DFT results

1. orthorhombic HgGa₂P₃H₃Te (#36): HSEsol static εr 10
2. cubic BeTe (#216): HSE06+D3 static εr 8
3. rock-salt GaN (Fm-3m): r2SCANh static εr 48; vs measured: GaN (2H, P63mc): static permittivity = 8.9
4. SrW2O6 (C2/m): r2SCAN+U, with HSE06's ε∞ static εr 14
5. monoclinic Na₅Cu₃Ti₄O₁₂ (#12): r2SCAN+U static εr 18
6. monoclinic YMnNbO₆ (#8): r2SCAN, with HSE06's ε∞ static εr 19
7. monoclinic ScTaO₄ (#12): r2SCAN0 static εr 15
8. monoclinic BaCO₃ (#11): hybrid DFT (HSE06) static εr 8; vs measured: BaCO3 (Pnma): static permittivity = 8.5 (at 167 kHz)
9. monoclinic BaTa₂O₆ (#12): r2SCANh static εr 13; vs measured: BaTa2O6 (phase not stated): static permittivity = 22 (film, sputtered)
10. cubic KBaInMoO₆ (#216): DFT (r2SCAN) static εr 25
11. triclinic Zr₁₁VO₂₄ (#1): r2SCAN+U, with HSE06's ε∞ static εr 20
12. Hf3GeO8 (P-43m): DFT (r2SCAN) static εr 20